Crystal	System	Theory	Remark	Energy relative to the mean of the two neighbouring charge states (positive if this form is never stable) [eV]
low-density amorphous InGaZnO$_{4}$ (5.53 g/cm³)	O vacancy (charge +1; the missing O was bonded to 1 In, 1 Ga and 1 Zn; nearest metals Ga at 1.7 Å, Zn at 1.9 Å, In at 2.3 Å, Ga at 2.8 Å and Ga at 3.3 Å)	hybrid DFT (HSE06)	not checked against measurements; a learned potential made the glass	0.45